Calculated properties

Zn on Al's site near the interface of amorphous Al2O3 on amorphous In3GaZn2O8, 0.7 Å into the amorphous Al2O3 from interface 2, at a site bonded to 5 O
functional: TASK
remark: one site in one model; shallow levels aren't counted
most stable charge state over the full E_F range of the a-In3GaZn2O8 bandgap: -1 e